A15 Cr₃Rh, Lu on the Rh site (Lu_Rh), 25% Lu by PBEsol → length of lattice vector a 4.647 Å, average nearest-neighbor distance at the 12-coordinate dopant site 2.720 Å, relative change in mean atomic volume 4.951 %
B3Si (Imma), Ni substituting for Si (site 1 of 2), 1 in 8 by HSE06 → length of lattice vector a 8.371 Å, b-axis length 12.59 Å, cell length c 6.127 Å, average nearest-neighbor distance at the 2-coordinate dopant site 2.086 Å, relative change in mean atomic volume -0.244 %
Pb₄SnSe₅ (C2/m), (100) surface, 12.4 Å film by r2SCAN-L → EA 3.61 eV
AuIn2SnBi (P3m1), (11-20) surface, 6.8 Å film by HSE06 → calculated Eg 0.00 eV
ordered Zr₀.₅Ti₀.₅As (P6₃mc), (112̄0) surface, 9.2 Å film by LDA → density of states within about 0.2 eV of the Fermi energy 0.678 states/eV per atom
NiAuSn2 (Pmmn), (100) surface, 7.7 Å film by r2SCAN+rVV10 → surface energy σ 0.95 J/m^2
LaSc5Al4 (P4/mmm), (101) surface, 13.2 Å film by r2SCAN → surface energy σ 1.44 J/m^2
Hf₂VTe₆ (C2/m), isolated sheet, 1 layer by PBEsol → calculated Eg 0.00 eV
MgHfBi (P4/nmm), (100) surface, 4.3 Å film by HSE06 (remark: doubtful: it includes the strain energy of another functional's geometry) → surface energy σ 1.16 J/m^2
TiTaMnIr, (110) film, about 9 Å thick, with Pd for the outermost Ir by HISS → density of states within about 0.2 eV of the Fermi energy 0.362 states/eV per atom
Ca₄RhAg₃ (R3̄m), Fe on the Rh site (Fe_Rh), 1 in 4 by PBEsol → density of states within about 0.4 eV of the Fermi energy 0.641 states/eV per atom, DOS spin polarization near EF -17.96 %, maximum spin magnetic moment on a single atom 2.715 Bohr magnetons
La2Si2O7 (C2/m) by BEEF-vdW → directional harmonic mean hole mass ⟨1/mh*⟩⁻¹ 2.477 m_e, maximum phonon frequency at Γ (simulation cell) 987.3 1/cm
ZrIrGa₂ (Cmcm), (001) surface, 12.8 Å film by r2SCAN+rVV10 → calculated Eg 0.00 eV
Mn₃CrCo₄Ge₄ (C2/m) by PBEsol → net spin moment 0.92 μ_B/atom
La₃RhSe₂ (I4/mmm) by PET-MAD-S 1.6 (machine-learned potential) → Hill-averaged shear modulus GH 29.63 GPa, aggregate Young's modulus Y (VRH) 76.99 GPa, single-crystal elastic constant C11 90.98 GPa, single-crystal elastic constant C12 61.64 GPa, single-crystal elastic constant C13 31.95 GPa, single-crystal elastic constant C33 144.0 GPa
PtCu₆ (R3̄m), neutral antisite Pt on the Cu sublattice (Pt_Cu) (site 2 of 3), 28-atom cell by r2SCAN → density of states within about 0.4 eV of the Fermi energy 0.304 states/eV per atom
InAu₂Sb (Pm), neutral Sb vacancy (V_Sb), 32-atom cell, from the pure elements by PBEsol → energy of formation 1.13 eV
V₃Mo₂Ru (Cmmm), (010) surface, 12.8 Å film by SG4 (remark: doubtful: it includes the strain energy of another functional's geometry) → surface energy σ 3.08 J/m^2
RhPt₂ZnO₆ (Cmmm), Se on the O site (Se_O) (4-fold site), 1 in 18 by r2SCAN → density of states within about 0.4 eV of the Fermi energy 0.228 states/eV per atom, DOS spin polarization near EF -3.89 %, total magnetic moment per cell 0.634 Bohr magnetons, maximum spin magnetic moment on a single atom 0.661 Bohr magnetons
Ba₈AgAs₅ (I4̄), Ge on the As site (Ge_As) (site 1 of 2), 20% Ge by optB88-vdW (remark: doubtful: differences from other cells or methods may come from unequal k-meshes, smearings or other settings) → maximum spin magnetic moment on a single atom 0.248 Bohr magnetons
KCd₂F₅ (Immm), (100) surface, 8.7 Å film by HISS → calculated Eg (direct) 6.278 eV
Nb5Cr4Fe (P4/mmm) by PBEsol → K0 222 GPa
Ti4N3 (R-3m) by PBEsol → calculated Eg 0.00 eV
La₂Hf₂O₅Se₂ (I4/mmm) by PBEsol → E_f -3.12 eV/atom